Relaxed structures from a DFT study of Al on Si's site next to As on Si's site in SiO2 (P3221)

They can include metastable forms and reference structures, such as a clean host or a free molecule. Learned potentials proposed many of the starting structures, and made any amorphous part.

A periodic cell (AlAsO96Si46, charge -2), relaxed in r2SCAN:
144
Lattice="-12.2978 4.2601 0 -2.4596 -12.7802 0 7.3787 4.2601 10.8319" pbc="T T T"
O -4.541 -10.785 0.001
Si -8.505 -6.264 0.021
Al -13.498 -6.159 0.038
Si -11.028 -2.056 0.006
Si -1.201 -1.981 0.001
Si -8.538 2.292 0.002
O -2.166 -6.08 0.622
O -7.031 -5.998 0.629
O -11.866 -5.941 0.613
O -12.028 2.531 0.615
O -7.07 2.491 0.647
O -9.579 -1.808 0.675
O -4.627 -1.785 0.67
O -7.097 -2.534 1.113
O -4.575 1.757 1.098
O -9.451 -6.785 1.213
O -4.599 -6.785 1.171
O -12.027 -2.587 1.157
O -2.163 -2.508 1.195
O -9.558 1.81 1.162
O -2.211 -10.86 1.366
As -3.816 -10.409 1.815
Si -1.192 -6.604 1.807
Si -10.962 -6.508 1.769
Si -6.053 -6.524 1.801
Si -8.533 -2.284 1.806
Si -3.616 -2.253 1.845
Si -6.017 1.985 1.766
Si -11.026 2.055 1.786
O -11.501 -7.909 2.394
O -6.584 -7.906 2.424
O 0.767 -3.607 2.416
O -6.543 0.606 2.434
O -1.78 0.668 2.363
O -1.73 -7.946 2.504
O -9.004 -3.658 2.504
O -4.132 -3.642 2.492
O -1.084 -5.421 2.918
O -8.438 -1.129 2.932
O -10.849 -5.466 3.019
O -5.995 -5.415 2.978
O -3.567 -1.141 3.008
O 1.33 -1.093 2.953
O -5.951 3.086 2.952
Si -7.499 -8.533 3.593
Si -9.956 -4.3 3.65
Si -5.08 -4.264 3.64
Si -0.161 -4.268 3.562
Si -7.504 0.01 3.589
Si -2.604 0.051 3.571
Si -10.012 4.325 3.558
O -3.242 -9.928 3.689
Si -2.472 -8.562 3.833
O -8.437 -7.382 4.222
O -1.088 -3.131 4.23
O -8.438 1.165 4.216
O 1.418 1.231 4.229
O -3.45 -7.355 4.329
O -10.913 -3.153 4.257
O -6.038 -3.125 4.262
O -3.558 1.136 4.303
O 0.787 -4.899 4.711
O -1.659 -0.606 4.726
O -9.092 3.663 4.721
O -9.027 -4.899 4.838
O -4.175 -4.876 4.827
O -6.613 -0.626 4.775
O -4.104 3.662 4.771
O -1.317 -8.9 4.951
Si -8.486 -6.303 5.423
Si 1.299 -6.268 5.392
Si -6.11 -2.01 5.436
Si -1.166 -1.988 5.375
Si -8.549 2.3 5.367
Si -3.614 2.273 5.437
Si 1.375 2.337 5.404
Si -3.596 -6.241 5.466
O -9.539 -1.76 6.015
O 2.858 2.349 6.046
O -7.101 2.601 6.01
O -7.019 -6.072 6.05
O -2.146 -5.937 6.093
O -4.654 -1.768 6.076
O 0.282 -1.748 6.051
O -2.216 2.516 6.182
O -2.18 -2.507 6.521
O 2.745 -2.481 6.525
O 0.319 1.856 6.543
O -4.576 -6.784 6.634
O 0.302 -6.724 6.576
O -7.122 -2.521 6.583
O -4.672 1.798 6.564
O -6.985 5.907 6.591
Si -1.152 -6.5 7.232
Si -3.622 -2.28 7.211
Si 1.299 -2.253 7.2
Si -8.577 -2.238 7.233
Si 3.84 1.871 7.211
Si -6.131 2.05 7.184
Si -1.123 2.011 7.241
Si -6.044 -6.545 7.255
O 0.774 -3.641 7.826
O -6.712 0.676 7.757
O -1.699 -7.878 7.865
O 3.143 -7.854 7.885
O -4.127 -3.663 7.85
O 3.321 0.493 7.874
O -1.585 0.602 7.89
O -4.124 4.857 7.902
O 3.769 -5.317 8.31
O 3.867 2.995 8.346
O -5.993 -5.425 8.4
O -1.111 -5.381 8.391
O 1.375 -1.153 8.388
O -3.492 -1.145 8.351
O -6.047 3.139 8.378
O -1.053 3.101 8.436
Si 2.194 -8.539 9.007
Si -0.136 -4.262 9.013
Si -5.106 -4.219 9.038
Si -2.569 -0.014 9.022
Si 2.324 -0.019 9.037
Si -7.591 0.072 8.99
Si -5.09 4.248 9.048
Si -0.14 4.275 9.048
O 0.989 -7.557 9.479
O -6.053 -3.109 9.618
O 3.727 -3.01 9.557
O -3.517 1.138 9.634
O 1.405 1.181 9.61
O -1.043 -3.104 9.672
O -6.022 5.39 9.694
O -1.093 5.398 9.699
O 0.793 -4.946 10.125
O -4.118 -4.86 10.168
O -1.66 -0.622 10.213
O -6.654 -0.416 10.153
O -4.182 3.594 10.216
O 5.575 3.602 10.17
O 0.802 3.663 10.213
O 3.196 -0.582 10.274
Si 1.281 -6.421 10.625
Si 3.746 -2.006 10.816
Si 1.314 2.259 10.816

A periodic cell (AlAsO96Si46, charge +1, net moment 1 μB), relaxed in HSEsol:
144
Lattice="-12.3311 4.2716 0 -2.4662 -12.8149 0 7.3987 4.2716 10.8366" pbc="T T T"
Si -8.557 -6.294 0.001
Si -3.667 -6.252 0.003
As -13.548 -6.193 0.021
Si -11.034 -2.005 0.013
Si -8.538 2.259 0.027
O -4.612 -10.303 0.611
O -12.02 -5.939 0.63
O -12.041 2.497 0.641
O -7.138 -6.057 0.698
O -2.214 -6.05 0.652
O -9.6 -1.754 0.686
O -4.66 -1.787 0.668
O -7.078 2.449 0.663
O -9.621 -6.78 1.114
O -4.671 -6.786 1.137
O -12.075 -2.494 1.138
O -7.13 -2.508 1.128
O -2.185 -2.496 1.149
O -9.571 1.769 1.167
O -4.598 1.774 1.155
O -2.168 -11.009 1.279
Si -3.701 -10.747 1.847
Si -11.02 -6.52 1.828
Si -6.101 -6.542 1.828
Si -1.185 -6.52 1.798
Si -8.56 -2.253 1.809
Si -3.631 -2.258 1.81
Si -11.029 2.005 1.797
Si -6.056 1.974 1.805
O -11.632 -7.863 2.425
O -1.681 -7.91 2.447
O 0.782 -3.638 2.447
O -6.606 -7.912 2.494
O -9.077 -3.628 2.46
O -4.13 -3.622 2.5
O -6.551 0.598 2.469
O -1.707 0.682 2.469
O -10.949 -5.38 2.943
O -1.091 -5.398 2.947
O 1.368 -1.133 2.942
O -5.991 3.098 2.948
O -3.598 -9.611 2.96
O -5.988 -5.408 2.959
O -8.44 -1.143 2.969
O -3.538 -1.121 2.951
Si -7.563 -8.566 3.613
Si -2.611 -8.515 3.614
Si -9.996 -4.262 3.614
Si -5.072 -4.276 3.627
Si -0.141 -4.278 3.599
Si -7.502 -0.011 3.613
Si -2.62 0.009 3.618
Si -10.035 4.265 3.607
O -8.567 -7.463 4.211
O -3.517 -7.368 4.259
O -6.026 -3.155 4.277
O -10.913 -3.139 4.294
O -1.058 -3.137 4.266
O -8.43 1.125 4.265
O -3.545 1.125 4.304
O 1.371 1.108 4.293
O -1.687 -9.199 4.734
O -9.071 -4.942 4.733
O 0.791 -4.917 4.742
O -1.648 -0.626 4.73
O -9.056 3.622 4.707
O -4.166 -4.898 4.804
O -6.578 -0.646 4.776
O -4.183 3.625 4.783
Si -8.595 -6.339 5.365
Si -3.643 -6.282 5.437
Si 1.296 -6.277 5.429
Si -6.133 -2.04 5.419
Si -1.111 -1.988 5.383
Si -8.546 2.262 5.396
Si -3.649 2.263 5.442
Si 1.287 2.254 5.422
O -7.115 -6.175 5.947
O -2.21 -6.023 6.109
O -4.681 -1.858 6.125
O -9.609 -1.736 6.126
O 0.322 -1.748 6.053
O -7.112 2.514 6.076
O -2.208 2.521 6.098
O 2.731 2.498 6.076
O 2.766 -2.488 6.548
O -7.133 6.033 6.541
O -4.664 -6.825 6.551
O 0.26 -6.767 6.554
O -7.147 -2.495 6.573
O -2.137 -2.438 6.552
O -4.661 1.754 6.588
O 0.259 1.789 6.566
Si -6.141 -6.604 7.153
Si -1.173 -6.519 7.233
Si -8.584 -2.256 7.246
Si -3.561 -2.194 7.204
Si 1.326 -2.24 7.215
Si -6.108 2.02 7.228
Si -1.176 2.043 7.236
Si 3.762 2.011 7.213
O -4.177 4.845 7.839
O -1.675 -7.889 7.9
O 3.253 -7.905 7.89
O -4.067 -3.639 7.855
O 0.801 -3.61 7.871
O -6.633 0.636 7.88
O 3.259 0.64 7.881
O -1.687 0.661 7.889
O -6.142 -5.44 8.242
O -1.065 -5.381 8.366
O 3.874 -5.427 8.429
O -3.522 -1.133 8.396
O 1.402 -1.122 8.367
O -6.034 3.112 8.403
O 3.862 3.133 8.362
O -1.076 3.157 8.388
Si 2.326 -8.561 9.029
Si -0.12 -4.262 9.018
Si 2.317 0.023 9.028
Si -7.614 0.069 9.006
Si -5.085 4.252 9.025
Si -0.143 4.29 9.046
Al -5.189 -4.336 9.074
Si -2.583 0.021 9.053
O 3.792 -3.077 9.648
O -6.172 -2.999 9.625
O 1.401 -7.425 9.687
O -1.058 -3.14 9.688
O -3.539 1.115 9.723
O 1.38 1.159 9.665
O -6.006 5.387 9.69
O -1.076 5.426 9.694
O 0.814 -4.914 10.157
O -1.657 -0.645 10.18
O 3.224 -0.6 10.206
O -4.138 3.626 10.166
O 0.787 3.649 10.194
O 5.729 3.619 10.173
O -4.128 -4.882 10.278
O -6.681 -0.449 10.286
Si 1.316 -6.287 10.814
Si 6.235 2.243 10.831
Si 1.295 2.265 10.833

A periodic cell (AlAsO96Si46), relaxed in HSEsol:
144
Lattice="-12.3311 4.2716 0 -2.4662 -12.8149 0 7.3987 4.2716 10.8366" pbc="T T T"
Si -6.069 -10.56 0.018
Si -8.516 -6.314 0.04
Si -11.052 -2.07 0.012
Si -8.542 2.223 0.009
Al -13.456 -6.141 0.066
O -11.839 -6.04 0.604
O -7.048 -6.045 0.635
O -2.186 -6.049 0.62
O -12.061 2.5 0.643
O -4.641 -10.322 0.688
O -9.612 -1.796 0.67
O -4.669 -1.771 0.67
O -7.117 2.488 0.67
O -7.134 -2.492 1.134
O -2.202 -2.494 1.135
O -9.608 1.772 1.105
O -4.65 1.771 1.144
O -9.449 -6.813 1.248
O -4.613 -6.777 1.164
O -12.071 -2.54 1.159
O -2.165 -11.033 1.272
Si -3.612 -10.802 1.845
Si -10.945 -6.538 1.805
Si -6.061 -6.532 1.809
Si -1.195 -6.547 1.786
Si -8.572 -2.258 1.808
Si -3.641 -2.257 1.809
Si -11.045 2.02 1.793
Si -6.08 2.017 1.817
O -11.538 0.64 2.444
O -11.508 -7.908 2.455
O -6.59 -7.895 2.472
O -1.725 -7.898 2.47
O -9.053 -3.628 2.486
O -4.141 -3.629 2.478
O -1.715 0.644 2.485
O -6.603 0.65 2.475
O -1.088 -5.398 2.916
O -8.475 -1.114 2.936
O 1.399 -1.122 2.924
O -5.992 3.152 2.949
O -3.612 -9.667 3.005
O -10.872 -5.448 3
O -5.99 -5.407 2.961
O -3.553 -1.144 2.965
Si -2.638 -8.556 3.621
Si -7.519 -8.542 3.613
Si -9.969 -4.29 3.631
Si -5.067 -4.274 3.622
Si -0.137 -4.29 3.581
Si -7.542 0.004 3.611
Si -2.623 -0.009 3.623
Si -10.003 4.289 3.579
O -8.445 -7.421 4.294
O -3.543 -7.412 4.303
O -10.915 -3.174 4.292
O -6.003 -3.155 4.295
O -1.048 -3.15 4.254
O -8.473 1.13 4.272
O -3.567 1.095 4.308
O 1.389 1.129 4.256
O 0.794 -4.944 4.717
O -6.61 -0.651 4.748
O -9.1 3.633 4.738
O -1.689 -9.192 4.758
O -9.011 -4.902 4.776
O -4.141 -4.911 4.778
O -1.683 -0.659 4.761
O -4.123 3.619 4.754
Si -8.555 -6.291 5.429
Si -3.612 -6.278 5.429
Si 1.315 -6.295 5.408
Si -6.113 -2.015 5.425
Si -1.144 -2.027 5.397
Si -3.645 2.242 5.43
Si 1.286 2.244 5.407
Si -8.572 2.275 5.401
O -7.124 2.563 6.032
O -7.111 -6.07 6.116
O -2.177 -6.023 6.097
O -9.58 -1.754 6.072
O -4.668 -1.777 6.1
O 0.28 -1.776 6.088
O -2.211 2.472 6.114
O 2.723 2.485 6.084
O -2.182 -2.535 6.526
O 0.26 1.747 6.548
O -4.624 -6.76 6.597
O 0.291 -6.763 6.559
O -7.125 -2.485 6.58
O 2.749 -2.484 6.555
O -4.684 1.784 6.566
O -7.128 6.056 6.561
Si -6.086 -6.608 7.214
Si -1.143 -6.518 7.229
Si -8.572 -2.22 7.24
Si -3.601 -2.248 7.19
Si 1.315 -2.242 7.232
Si -6.141 2.035 7.192
Si -1.168 1.991 7.238
Si 3.758 2.026 7.224
O -4.078 -3.716 7.791
O -6.707 0.672 7.797
O -1.66 -7.892 7.883
O 3.257 -7.875 7.886
O 0.804 -3.609 7.902
O -1.669 0.626 7.926
O 3.276 0.659 7.913
O -4.122 4.862 7.904
O 3.85 3.173 8.347
O -6.024 -5.491 8.428
O -1.049 -5.395 8.377
O 3.826 -5.366 8.377
O -3.496 -1.195 8.386
O 1.403 -1.102 8.364
O -6.044 3.147 8.354
O -1.055 3.142 8.363
Si 2.326 -8.531 9.022
Si -0.111 -4.271 9.046
As -5.082 -4.249 9.024
Si 2.323 0.025 9.044
Si -7.584 0.071 9.019
Si -5.089 4.231 9.04
Si -0.128 4.275 9.017
Si -2.589 -0.045 9.069
O -6.072 -3.086 9.572
O 3.774 -3.045 9.603
O 1.401 -7.417 9.708
O -1.061 -3.166 9.721
O -3.543 1.07 9.712
O 1.378 1.167 9.669
O -5.993 5.382 9.694
O -1.069 5.428 9.652
O 5.728 3.608 10.142
O -4.075 -4.87 10.209
O 0.819 -4.92 10.183
O -1.658 -0.682 10.21
O 3.219 -0.592 10.229
O -6.644 -0.449 10.17
O -4.165 3.567 10.171
O 0.777 3.655 10.191
Si 3.753 -1.994 10.817
Si 6.222 2.248 10.827
Si 1.29 2.271 10.835

A periodic cell (AlAsO96Si46, charge -2), relaxed in HSEsol:
144
Lattice="-12.3311 4.2716 0 -2.4662 -12.8149 0 7.3987 4.2716 10.8366" pbc="T T T"
O -4.578 -10.859 0.043
Si -8.528 -6.294 0.02
Al -13.539 -6.183 0.042
Si -11.069 -2.078 0.006
Si -1.22 -1.999 0.001
O -2.201 -6.108 0.646
O -11.922 -5.958 0.636
O -12.1 2.531 0.64
O -7.076 -6.01 0.654
O -9.645 -1.819 0.705
O -4.68 -1.804 0.701
O -7.125 2.483 0.673
O -12.092 -2.594 1.132
O -7.157 -2.53 1.084
O -9.622 1.823 1.128
O -4.624 1.763 1.072
O -9.5 -6.791 1.19
O -4.64 -6.8 1.15
O -2.207 -2.508 1.171
O -2.247 -10.863 1.346
As -3.836 -10.429 1.82
Si -1.201 -6.61 1.807
Si -10.994 -6.509 1.77
Si -6.075 -6.524 1.802
Si -8.569 -2.272 1.808
Si -3.639 -2.245 1.849
Si -6.045 2.001 1.766
Si -11.068 2.076 1.783
O -11.519 -7.897 2.417
O -6.593 -7.895 2.444
O 0.777 -3.583 2.443
O -1.774 0.71 2.395
O -1.725 -7.936 2.53
O -9.017 -3.629 2.537
O -4.132 -3.618 2.529
O -6.551 0.639 2.465
O -1.061 -5.412 2.888
O -8.443 -1.1 2.903
O 1.354 -1.068 2.92
O -5.946 3.12 2.922
O -10.848 -5.455 2.996
O -5.985 -5.405 2.955
O -3.558 -1.115 2.981
Si -7.501 -8.557 3.587
Si -5.077 -4.277 3.648
Si -0.142 -4.283 3.561
Si -7.512 0.012 3.592
Si -2.593 0.05 3.573
Si -10.027 4.342 3.552
O -3.215 -9.949 3.661
Si -9.961 -4.311 3.656
Si -2.456 -8.588 3.836
O -8.433 -7.427 4.244
O -8.438 1.15 4.245
O 1.433 1.218 4.237
O -10.915 -3.188 4.294
O -6.034 -3.163 4.298
O -1.063 -3.17 4.261
O -3.543 1.104 4.339
O -3.433 -7.403 4.365
O 0.803 -4.949 4.681
O -1.647 -0.646 4.693
O -9.118 3.645 4.693
O -4.1 3.637 4.736
O -9.036 -4.944 4.817
O -4.178 -4.928 4.808
O -6.63 -0.664 4.752
O -1.306 -8.948 4.942
Si -8.516 -6.339 5.423
Si 1.297 -6.299 5.398
Si -6.14 -2.03 5.442
Si -1.178 -2.012 5.376
Si -8.585 2.3 5.366
Si -3.634 2.265 5.435
Si 1.364 2.328 5.398
Si -3.613 -6.278 5.474
O -7.158 2.614 6.032
O -7.071 -6.102 6.08
O -2.187 -5.958 6.131
O -9.599 -1.763 6.053
O -4.705 -1.775 6.107
O 0.244 -1.765 6.088
O 2.824 2.328 6.074
O -2.254 2.514 6.2
O -2.228 -2.507 6.489
O 2.719 -2.474 6.5
O -4.722 1.823 6.534
O 0.281 1.865 6.509
O -4.621 -6.803 6.615
O 0.269 -6.733 6.553
O -7.177 -2.518 6.566
O -7.039 5.92 6.56
Si -1.161 -6.501 7.239
Si -3.643 -2.268 7.212
Si -8.61 -2.227 7.243
Si 1.296 -2.245 7.207
Si 3.841 1.885 7.211
Si -1.136 2.032 7.236
Si -6.162 2.079 7.182
Si -6.068 -6.549 7.262
O -6.728 0.717 7.777
O -1.691 -7.867 7.895
O 3.162 -7.841 7.919
O -4.129 -3.636 7.879
O 0.799 -3.623 7.861
O 3.347 0.525 7.912
O -1.581 0.639 7.914
O -4.127 4.906 7.941
O 3.805 -5.312 8.303
O -3.477 -1.119 8.322
O 3.907 3.032 8.31
O -5.985 -5.41 8.375
O -1.082 -5.371 8.375
O 1.405 -1.133 8.37
O -1.034 3.137 8.404
O -6.046 3.178 8.353
Si 2.214 -8.559 9.009
Si -0.106 -4.279 9.023
Si -5.1 -4.228 9.044
Si -2.557 -0.013 9.022
Si 2.347 -0.019 9.046
Si -7.592 0.076 8.992
Si -0.124 4.286 9.049
Si -5.094 4.262 9.055
O 1.004 -7.599 9.49
O 3.759 -3.039 9.583
O 1.427 1.162 9.639
O -6.041 -3.141 9.658
O -1.007 -3.143 9.711
O -3.5 1.117 9.664
O -6.022 5.382 9.726
O -1.075 5.385 9.726
O 0.82 -4.996 10.106
O -4.113 -4.907 10.141
O -6.651 -0.442 10.13
O -1.651 -0.661 10.182
O -4.194 3.568 10.196
O 0.812 3.641 10.19
O 5.592 3.583 10.151
O 3.21 -0.613 10.265
Si 1.277 -6.465 10.632
Si 3.748 -2.026 10.824
Si 1.303 2.25 10.821
Si -1.171 6.553 10.835
